Computed values

Task: estimate the PBEsol on r²SCAN geometries result for Pt diffusing by the vacancy mechanism in titanium disilicide (TiSi2) in Cmcm (on the Ti site, paired with a V_Ti, axes a < c < b) (remark: not checked against measurements; activation energies built on it missed their lab check).
Answer: energy barrier for migration parallel to [001] 4.00 eV, upper bound on the barrier to 3D long-range migration, E_m 6.26 eV and highest saddle-point energy for solute jumps, relative to the most stable solute–vacancy pair 3.88 eV